First-principles data

crystal & space group & case & experimental value & theory & remark & result \\
\hline
Al & Fm-3m & P = 8 GPa, hydrostatic and constant & Al (fcc, Fm-3m) at ambient pressure: a = 4.05 Å (298 K, X-ray diffraction) & RPBE & - & unit-cell parameter a 3.947 Å \\
wurtzite-type Al0.75Sc0.25N containing Si at 12.5% of cation sites and charge-balancing cation vacancies at 4.17% of cation sites & - & fully relaxed Al28Sc12Si6N48 supercell, one special quasi-random structure & - & r2SCAN+rVV10 & not checked against measurements & a lattice parameter 3.223 Å; lattice constant c 4.915 Å \\